[r2SCAN] YPd₅Al₂ in I4/mmm, No. 139: maximum phonon energy = 45 meV
[r2SCAN+SOC] Ag₃SiF₇ in Cm, No. 8, electron transport: thermopower at 600 K for a doping level of 1e+18 cm⁻³ = -521 μV K⁻¹, thermopower at 600 K for a doping level of 1e+19 cm⁻³ = -324 μV K⁻¹, thermopower at 600 K for a doping level of 1e+20 cm⁻³ = -145 μV K⁻¹
[r2SCAN] Li₁₆Nb₂ON₈ in R3̄, No. 148: V/N = 9.5 Å3/atom
[HSE06+SOC] Ba₂ZnAs₂ in Ibam, No. 72: undoped Seebeck coefficient at 600 K = -4 μV K⁻¹, undoped Seebeck coefficient at 900 K = 11 μV K⁻¹
[r2SCAN] LuBi₂O₄Br in P4/mmm, No. 123: ε_s = 23.0
[r2SCAN+rVV10] K2LaCl5 in Pnma, at 300 K: κ_lat (a axis) = 0.69 W m⁻¹ K⁻¹, b-axis lattice thermal conductivity = 0.93 W m⁻¹ K⁻¹, κ_L along c = 0.68 W m⁻¹ K⁻¹
[r2SCAN] SrSn(PO₄)₂ in C2/c, No. 15: centroid of the Sr-projected phonon DOS = 121 1/cm, centroid of the Sn-projected phonon DOS = 214 1/cm, centroid of the P-projected phonon DOS = 649 1/cm, centroid of the O-projected phonon DOS = 515 1/cm
[r2SCAN] stannite Cu₂CdGeTe₄, Cu 2p core level, reference: copper, in space group 225: binding energy relative to the valence band maximum = 932.70 eV, core-level shift = 0.00 eV, initial-state component of the XPS chemical shift = -0.76 eV, final-state contribution to the core-level shift = 0.77 eV